P on Si's site next to P on Si's site in α-quartz SiO2 (P3221) (net spin 1 μB at charge -1 and 0 μB at charge -2, in a metastable form at charge -2) was studied in HISS + one-dimensional multiphonon theory with HSE06 coupling (remark: one charge is never the lowest (negative U); it has rearranged away from the named sites; one vibration describes it poorly; the repulsion is overstated; depends on where the coupling is taken; such values missed their lab check badly, and real capture can be far faster), where its electron capture cross section by direct multiphonon emission at 300 K for the defect in charge state -1 equals 3.3e-24 cm².

Within PBEsol on rescaled r²SCAN geometries, an extra O atom in amorphous Ni60Nb40 (in one cell, at the highest saddle of the easiest endless path, with nearby atoms Ni 1.96, Nb 2.00, Nb 2.06, Ni 2.10, Nb 2.43 Å away, without zero-point energy) (remark: not checked against measurements; an unconverged hop may be higher; for H in metallic glasses such barriers are mostly above the measured ones; a learned potential made the glass) is found to have a permeability activation energy EΦ per atom referenced to ³O2(g) of -1.77 eV and an activation energy of the diffusion coefficient of 1.52 eV.

The reaction F* + H* → HF(g) (recombinative desorption) at an adatom and the nearest rest atom (Ge-F and Ge-H) on otherwise clean Ge(111)-2×2 with adatoms (1.66 nm² cell) was studied in r²SCAN+rVV10 (remark: not checked against measurements), where its ΔE_rxn (separated products) equals 1.20 eV, its ΔEr to the adsorbed product state, prior to desorption equals 0.88 eV and its energy needed to release the adsorbed product into the gas phase equals 0.32 eV.

Within r²SCAN+rVV10, wurtzite GaN with Li on 4.17% of the cation sites and P on 4.17% of the cation sites (stress-free, one quasi-random Ga44Li2P2N48 cell, uniform polarization reversal through the layered hexagonal structure) (remark: this method missed its lab check; real films switch at far lower fields) is found to have an intrinsic coercive field for forward switching, from the steepest slope of the energy path of 38.0 MV/cm and an intrinsic Ec from the steepest slope of the path (backward) of 40.5 MV/cm.

MoO2Cl2(a) → MoOCl2(a) + O(a) on the Mo(321) surface with a preadsorbed silicon density of 5.4 atoms/nm² (surface cell area 1.11 nm²) was studied in rev-vdW-DF2 (remark: this method missed its lab check on clean surfaces' barriers; it may split as it lands), where its energy barrier for the surface reaction from the adsorbed initial state equals 0.33 eV.

Within LAK on r²SCAN geometries, a Zn atom (bonded to 4 O; 3.23 Å from the defect) at an O vacancy (charge +2; the missing O was bonded to 1 Ga and 2 Zn; nearest metals Zn at 2.0 Å, Ga at 2.0 Å, Zn at 2.2 Å, Ga at 3.2 Å and Zn at 3.2 Å) in a-GaZnO (Ga:Zn = 1:2) (remark: such values missed their lab check; a learned potential made the glass; includes a lasting rearrangement of the glass) is found to have a ⁶⁷Zn quadrupole coupling constant (C_Q) of -9.3 MHz.

Within DFT-r2SCAN, interfacial Ag in the Mo(110)/SiO2(0001) coincidence interface (crystalline SiO2, α-quartz structure, O-terminated) (one impurity atom per 1.19 nm², near-coincidence match of 17:6 surface cells, in-plane rotation 4.7°, misfit accommodated by straining SiO2 -0.9% and -4.3%) (remark: this method missed its lab check; an idealized interface, with no sites tried inside the SiO2; the partner has distorted; the conductor would break within itself first; the fracture surfaces are metastable; the bare oxygen-rich face may have a lower form) is found to have a Rice-Wang change in cleavage work per impurity atom (negative when embrittling), impurity left on the Mo side of the cleaved interface of -1.39 eV and a ΔW_sep (solute on the Mo fracture surface) of -0.19 J/m2.

Within r²SCAN molecular dynamics, the recoil ejection of SiBr3 from the surface of bare p(2×2) buckled-dimer (100) surface of silicon modified by adding 10.2 bromine atoms per square nanometer (SiBr3 group with 1 Si–Si back-bond and its Si at 1.15 Å below the outermost atom, launched as a whole with 2.69 eV along the outward normal, 1.18 nm² surface cell, T = 0 K, single trajectory) is found to have an E_kin,⊥(SiBr3) at t = 39.58 fs of 2.12 eV, an E_kin,⊥(SiBr3) at t = 83.3 fs of 1.27 eV and an E_kin,⊥(SiBr3) at t = 150.87 fs of 0.45 eV.